{"formula": "Au1 La2 Pd4 Sb3", "sg": "P4̄m2", "xc": "r2SCAN meta-GGA", "plasma frequency [eV]": 3.56, "RMS Fermi velocity [×10⁵ m/s]": 5.53, "product of electrical resistivity ρ and carrier mean free path λ [×10⁻¹⁶ Ω m²]": 22.6, "minimum plasma frequency [eV]": 2.15, "maximum plasma energy ħω_p [eV]": 4.08, "product of resistivity and electron mean free path along the most favourable axis [×10⁻¹⁶ Ω m²]": 17.4}